{"compound": "MgRhCuSn", "space_group": "F-43m, #216", "system": "In-for-Sn substitution, 25% In doping", "method": "rev-vdW-DF2", "remark": "doubtful", "mean density of states in a window of roughly ±0.4 eV centred on E_F [states/eV per atom]": 0.452}
{"compound": "MnP-type PdSi", "space_group": "Pnma, #62", "system": "As-for-Si substitution, substitution level 1/16", "method": "r²SCAN+rVV10", "mean density of states in a window of roughly ±0.4 eV centred on E_F [states/eV per atom]": 0.279}
{"compound": "LaCu4Al", "space_group": "Cmmm", "method": "r²SCAN", "mean density of states in a window of roughly ±0.4 eV centred on E_F [states/eV per atom]": 0.502}
{"compound": "L12 NbRu3", "system": "Pd-for-Ru substitution, substitution level 1/24", "method": "HSE", "mean density of states in a window of roughly ±0.4 eV centred on E_F [states/eV per atom]": 0.800}